Computed values

## Mg occupying Cu sites at the (211) twin boundary of θ-CuAl2, solute at the most compressed Cu site of the GB, 1 atom per 0.74 nm²
r2SCAN results
remark: not checked against measurements; a lower, rearranged form isn't counted
segregation energy from a substitutional site in bulk CuAl2 (negative if bound): -0.17 eV

## S substituting for Al at the coincidence interface of Al-terminated θ-CuAl2(001) with two sheets of graphene, substituting on the most compressed Al site, one solute atom per 1.08 nm², matched at 3:20 surface cells, rotated by 15°, graphene strained by 3.5% and -0.4%
r²SCAN+rVV10 results
remark: not checked against measurements; an idealized interface, with no sites tried inside the graphene
segregation energy from a substitutional site in bulk CuAl2 (negative if bound): 0.51 eV

## Cl substituting for Cu at the coincidence interface of Al-terminated θ-CuAl2(001) with Ti(0001), substituting on the most open Cu site, one solute atom per 1.08 nm², matched at 3:15 surface cells, rotated by 15°, Ti strained by 0.1% and -3.6%
r2SCAN results
remark: not checked against measurements; an idealized interface, with no sites tried inside the Ti; the partner has distorted; the host has moments that may be an artifact; the interface was relaxed in a higher electronic state; the solute relaxes over 1 Å off that site
segregation energy from a substitutional site in bulk CuAl2 (negative if bound): -1.97 eV

## Cu substituting for Al at the coincidence interface of Al-terminated θ-CuAl2(001) with O-terminated α-quartz SiO2(0001), substituting on the most open Al site, one antisite atom per 1.08 nm², matched at 3:5 surface cells, rotated by 15°, SiO2 strained by 3.5% and -0.4%
r2SCAN results
remark: not checked against measurements; an idealized interface, with no sites tried inside the SiO2; the partner has distorted; a lower structure may exist
segregation energy from a substitutional site in bulk CuAl2 (negative if bound): 0.10 eV

## P substituting for Cu at the coincidence interface of Al-terminated θ-CuAl2(001) with TiN(001), one solute per 0.72 nm² of interface, lattice-matched at 1:4 surface cells with a 0° twist, mismatch strain of 0.3% and 0.3% taken up by TiN
r2SCAN results
remark: not checked against measurements; an idealized interface, with no sites tried inside the TiN; the solute relaxes over 1 Å off that site
segregation energy from a substitutional site in bulk CuAl2 (negative if bound) (most stable site): -0.15 eV

## S substituting for Cu at the metastable form of the coincidence interface of Al-terminated θ-CuAl2(001) with Ta-terminated WC-type TaN(0001), substituting on the most open Cu site, one solute atom per 1.08 nm², matched at 3:15 surface cells, rotated by 15°, TaN strained by 0.1% and -3.7%
r2SCAN results
remark: not checked against measurements; an idealized interface, with no sites tried inside the TaN; the clean interface may be only metastable
segregation energy from a substitutional site in bulk CuAl2 (negative if bound): -1.71 eV